monoclinic Pt2AuBi8 in C2/m
functional: r2SCAN+rVV10
energy width ΔE of the hyperbolic window: 0.00 eV
interband ε2 averaged over 800–2500 nm: 71